Simulation summary

1. CuNa₂SbSe₄ (space group I-42m): DFT-HSE06 net magnetic moment μ 0.00 μ_B/atom
2. low-temperature tetragonal NiLa₂O₄, double counting: following, bands: r2scan, kelvin: 600, wavelength: 633: r2SCAN+DMFT at 600 K with no U on the anions, paramagnetic, at long wavelengths DMFT refractive index n in the long-wavelength limit 2.19